{"compound": "ringwoodite (magnesium orthosilicate)", "method": "DFT-r2SCAN", "minimum optical phonon frequency ω_min at the Γ point (imaginary modes negative) [cm⁻¹]": 213.2, "mean phonon thermal conductivity κph at a temperature of 300 K [W/m-K]": 35.73, "direction-averaged lattice contribution to the thermal conductivity at 300 K with every element isotopically pure [W/m-K]": 36.98, "experiment": "Mg2SiO4 (forsterite, Pnma): thermal conductivity = 5.12 W/(m K)"}
{"compound": "AgSc4AlSe8", "space_group": "P-42m", "method": "DFT-r2SCAN", "remark": "without LO-TO splitting", "top zone-centre optical mode [cm⁻¹]": 356}
{"compound": "titanium tin carbide", "space_group": "R3m", "method": "HSE12s", "D(E) averaged from about 0.2 eV below to about 0.2 eV above EF [states/eV per atom]": 0.306, "mean magnitude of the group velocity on the Fermi surface [10⁵ m/s]": 6.507}
{"compound": "BeHg4Se5", "space_group": "I-4", "system": "+2% biaxial strain in the (001) plane", "method": "DFT-r2SCAN", "remark": "without LO-TO splitting", "top zone-centre optical mode [cm⁻¹]": 425}